Calculated properties

Ti(C2H5)I3 adsorbate on γ-phase TiAl(110) with Al termination by rev-vdW-DF2 => net Bader charge on the adsorbate -1.50 e, work function change on adsorption (one adsorbate per 1.37 nm²) 0.16 eV, highest harmonic wavenumber of the adsorbate 2999 cm-1
atomic F adsorbed on bare tetragonal SrTiO3(001), SrO-ended, coverage 0.83 per nm² by r²SCAN+rVV10 (remark: the real surface's reconstruction is left out) => net Bader charge on the adsorbate -0.83 e, vacuum level shift on adsorption 0.56 eV, magnitude of the adsorbate's Hirshfeld spin moment 0.07 μB